At the PET-OMAD-S (machine-learned potential) level, CuTa9 [Cmmm] (under 3 GPa) shows a mean atomic volume of 17 Å^3/atom. According to SevenNet-l3i5 (machine-learned potential), HgCdS2 [R3m] (+1.5% (10-10) biaxial strain, out-of-plane dimension fixed) has an energy relative to the unstrained structure of 4.187 meV per atom and an average in-plane stress (σxx + σyy)/2 (tensile > 0) of 1.625 GPa. At the r²SCAN level, V6WFe [Amm2] (+1% biaxial strain in the (001) plane, other dimensions held) shows an average DOS within approximately ±0.2 eV of the Fermi level of 1.066 states/eV per atom, an energy relative to the unstrained structure of 3.703 meV per atom and an average in-plane stress (σxx + σyy)/2 (tensile > 0) of 4.485 GPa. According to GGA-PBEsol, Ni2Rh5Re [I4/mmm] (under 16 GPa) has a cell parameter a of 3.728 Å, a unit-cell parameter c of 14.14 Å, a density ρ of 13.83 g/cm3, an average nearest-neighbor distance of 2.533 Å, a shortest Re–neighbor distance in the first coordination shell of 2.609 Å and a maximum first-shell bond length around rhenium of 2.636 Å. According to TASK, WTe2 [P-6m2] (biaxial ε∥ = -1.5%, (0001) plane) has a directional harmonic mean hole mass ⟨1/mh*⟩⁻¹ of 0.600 mₑ. According to BLYP, Al5CuRh4 [P4/mmm] (biaxial ε∥ = +1.2%, (001) plane) has an energy relative to the unstrained structure of 3.131 meV per atom and an average in-plane stress (σxx + σyy)/2 (tensile > 0) of 3.010 GPa. At the SevenNet-0 (machine-learned potential) level, Pd7Ta [I4/mmm] shows a lowest optical-branch frequency at the BZ center (negative for an imaginary mode) of 61.34 cm-1. According to r²SCAN, Cd3Mg2S4Te [R3m] has a cell parameter a of 4.202 Å, a unit-cell parameter c of 51.62 Å, a density ρ of 4.050 g/cm3 and an average nearest-neighbor distance of 2.537 Å. According to r²SCAN, Ni4Nb [R-3m] has a polycrystalline transverse sound velocity of 2.424 km s⁻¹ and a θD from elastic constants of 353.6 K. According to HISS+SOC, AlAsS4 [I-4] has a calculated band-gap energy of 3.5 eV. At the r²SCAN level, WNbGe2Si2 [C2/m] (biaxial ε∥ = -0.8%, (001) plane) shows an average DOS within approximately ±0.2 eV of the Fermi level of 0.249 states/eV per atom, an energy relative to the unstrained structure of 2.579 meV per atom and an average in-plane stress (σxx + σyy)/2 (tensile > 0) of -3.265 GPa. At the TPSS level, CsCl-type AlRh (biaxial ε∥ = +1%, (110) plane) shows an average DOS within approximately ±0.2 eV of the Fermi level of 0.309 states/eV per atom, an average electron speed at the Fermi level of 5.217 10⁵ m/s, an energy relative to the unstrained structure of 3.049 meV per atom and an average in-plane stress (σxx + σyy)/2 (tensile > 0) of 3.628 GPa.